Simulation summary

compound  space group  case  method  remark  surface energy per unit area [J m-2]
zinc scandium gallium oxide ZnSc$_{2}$Ga$_{2}$O$_{7}$  R3m  (11-23) surface  DFT-r2SCAN  -  1.53
zirconium niobium germanide ZrNbGe  Pnma  (102) surface  DFT-r2SCAN  -  2.26
(112)-oriented intermetallic WBe$_{12}$ surface  I4/mmm  -  DFT-r2SCAN  -  2.58
La2AuO2  I4/mmm  (103) surface  r2SCAN+rVV10  -  0.86
(111)-oriented intermetallic LaMgPd$_{2}$ surface  Fm-3m  -  DFT-r2SCAN  -  0.87
BaPt3  R-3m  (0001) surface, another cut  DFT-r2SCAN  -  1.14
potassium nickel boride KNi$_{12}$B$_{6}$  R-3m  (02-21) surface, spin-restricted  DFT-r2SCAN  -  1.88
(001)-oriented diplatinum silicide surface  Pnma  -  DFT-r2SCAN  -  1.46
(111)-oriented intermetallic LiScAu$_{2}$ surface  Fm-3m  -  r2SCAN+rVV10  -  1.24
(001)-oriented intermetallic CsPt$_{2}$Zn$_{2}$ surface  I4/mmm  alternative slab cut  r2SCAN+rVV10  -  0.74
(001)-oriented intermetallic CsPtPb$_{4}$ surface  P4/nbm  alternative slab cut  DFT-PBE  -  0.18
(210)-oriented calcium magnesium silicide surface  Pnma  -  DFT-r2SCAN  -  0.94
(210)-oriented CsCl-type OsAl surface  -  -  DFT-r2SCAN  -  2.84
(0001)-oriented intermetallic HfZr$_{2}$ surface  P-6m2  -  DFT-r2SCAN  -  1.98
Li2PdBi  F-43m  (210) surface  r2SCAN+rVV10  -  0.91
(011)-oriented RhOF surface  Pmn2$_{1}$  -  DFT-r2SCAN  may be polar  1.08